Simulation summary

Crystal	Case	Functional	Remark	Energy of reactive adsorption from the gas phase, negative for exothermic adsorption [eV]
adsorbed H₂ on clean GaN(101̄0)	coverage 1.01 per nm², reacted: split into H (on N) and H (on Ga), 1 H-H bond opened	rev-vdW-DF2//r2SCAN+rVV10	not checked against measurements; other products may be lower	-1.31